Simulation summary

* BaNpO4(OH)·H2O (P-1): r2SCAN phonon contribution to the Helmholtz free energy (T = 50 K) 126 meV atom⁻¹, phonon contribution to the Helmholtz free energy (T = 100 K) 124 meV atom⁻¹, phonon contribution to the Helmholtz free energy (T = 200 K) 113 meV atom⁻¹, phonon contribution to the Helmholtz free energy (T = 298 K) 95 meV atom⁻¹, phonon contribution to the Helmholtz free energy (T = 600 K) 9 meV atom⁻¹, phonon contribution to the Helmholtz free energy (T = 1000 K) -154 meV atom⁻¹
* K2SrCeSe4 (P2/m), at 300 kelvin: r2SCAN+rVV10 third-order anharmonic force in classically sampled thermal configurations as a percent of the harmonic force 21, percentage of the inverse lifetime of heat-carrying phonons due to four-phonon collisions 14, tunnelling contribution as a percentage of thermal conductivity 5
* SrCa4S5 (C2/m): r2SCAN c_V(298 K) 0.566 J g⁻¹ K⁻¹
* AgScS2 (P-3m1): r2SCAN upper limit of the phonon spectrum 379 cm⁻¹, highest long-wavelength LO phonon frequency ω_LO 376 cm⁻¹, phonon band centre 180 cm⁻¹, θ_D (from mean phonon frequency) 345 K, largest frequency gap in the phonon band structure 0 cm⁻¹, ZPE 33.4 meV atom⁻¹
* Sr2Bi2Ti2OF2 (I4/mmm): r2SCAN average vibrational frequency of the strontium atoms 125 cm⁻¹, average vibrational frequency of the bismuth atoms 86 cm⁻¹, average vibrational frequency of the titanium atoms 206 cm⁻¹, average vibrational frequency of the oxygen atoms 386 cm⁻¹, average vibrational frequency of the fluorine atoms 246 cm⁻¹
* filled skutterudite ThFe4P12, p-type transport: HSE06 with spin–orbit coupling maximum S²σ/τ at 300 K 2.0 ×10¹⁰ W/(m K² s), maximum S²σ/τ at 600 K 5.8 ×10¹⁰ W/(m K² s), maximum S²σ/τ at 900 K 12 ×10¹⁰ W/(m K² s)
* Ba2Ca2P2O (I4/mmm): r2SCAN with spin–orbit coupling (remark: The undoped crystal's own electrons and holes change the coefficient by 10 μV/K or more up to 10¹⁸ per cm³ at 900 K, and the second set's often at heavier doping and lower temperature too. Those values hang on the gap, and on giving electrons and holes the same relaxation time. r2SCAN usually makes a gap too narrow. HSE06 gives these bands a gap of 1.09 eV) relaxation-time-normalized electrical conductivity of the undoped crystal at 600 K 0.0024 ×10¹⁸ per Ω m s, relaxation-time-normalized electrical conductivity of the undoped crystal at 900 K 0.052 ×10¹⁸ per Ω m s
* AgMg2AlSe4 (I-42m): r2SCAN+rVV10 and r2SCAN phonon frequency ω of the mode with the highest Raman intensity 156 cm⁻¹, % of total integrated Raman intensity in the dominant peak 32, Raman scattering efficiency of the most intense mode 190 ×10⁻⁹ per cm per sr, differential Raman cross section per unit volume summed over all lines 580 ×10⁻⁹ per cm per sr, ⟨ε_∞⟩ 5.06
* spinel cadmium indium sulfide, p-type transport: HSE06 with spin–orbit coupling Seebeck coefficient S at T = 900 K and doping concentration 1e+18 cm⁻³ 827 μV/K, Seebeck coefficient S at T = 900 K and doping concentration 1e+19 cm⁻³ 629 μV/K, Seebeck coefficient S at T = 900 K and doping concentration 1e+20 cm⁻³ 431 μV/K, Seebeck coefficient S at T = 900 K and doping concentration 1e+21 cm⁻³ 234 μV/K
* Ti3AlC2 (titanium aluminum carbide 312) (P63/mmc): HSE06 with spin–orbit coupling relaxation-time-normalized electrical conductivity of the undoped crystal at 300 K 260 ×10¹⁸ per Ω m s, relaxation-time-normalized electrical conductivity of the undoped crystal at 600 K 270 ×10¹⁸ per Ω m s, relaxation-time-normalized electrical conductivity of the undoped crystal at 900 K 280 ×10¹⁸ per Ω m s
* La3YS6 (R-3), at 600 K: r2SCAN+rVV10 wavenumber below which modes carry 50% of the heat in a polycrystal with 100 nm grains 42 cm⁻¹, wavenumber below which modes carry 90% of the heat in a polycrystal with 100 nm grains 112 cm⁻¹
* CoSbS (Pbca): r2SCAN root mean square displacement (RMSD) of S along the crystallographic a axis at 298 K 0.064 angstrom, root-mean-square displacement of sulfur atoms along b at 298 K 0.065 angstrom, √⟨u_c²⟩ of S at 298 K 0.063 angstrom
* UVO5 (Pbcm): r2SCAN+U E_form -2.9 eV atom⁻¹
* Y2GeO5 (yttrium oxyorthogermanate) (C2/c), at 300 kelvin: r2SCAN phononic part of the thermal conductivity for heat flow along the crystallographic a axis 3.3 W m⁻¹ K⁻¹, b-axis lattice thermal conductivity 3.4 W m⁻¹ K⁻¹, lattice thermal conductivity along [001] 3.0 W m⁻¹ K⁻¹
* TaRhGe (Pnma): r2SCAN with spin–orbit coupling (remark: The undoped crystal's own electrons and holes change the coefficient by 10 μV/K or more up to 10²¹ per cm³ at 300 K, up to 10²¹ at 600 K and up to 10²¹ at 900 K, and the second set's often at heavier doping and lower temperature too. Those values hang on the overlap, and on giving electrons and holes the same relaxation time. HSE06 gives these bands no gap) relaxation-time-normalized electrical conductivity of the undoped crystal at 300 K 39 ×10¹⁸ per Ω m s, relaxation-time-normalized electrical conductivity of the undoped crystal at 600 K 43 ×10¹⁸ per Ω m s, relaxation-time-normalized electrical conductivity of the undoped crystal at 900 K 48 ×10¹⁸ per Ω m s
* CuNb13O33 (C2/m), negative charge carriers (e⁻): HSE06 with spin–orbit coupling Seebeck coefficient S at T = 900 K and doping concentration 1e+18 cm⁻³ -611 μV/K, Seebeck coefficient S at T = 900 K and doping concentration 1e+19 cm⁻³ -413 μV/K, Seebeck coefficient S at T = 900 K and doping concentration 1e+20 cm⁻³ -217 μV/K, Seebeck coefficient S at T = 900 K and doping concentration 1e+21 cm⁻³ -77 μV/K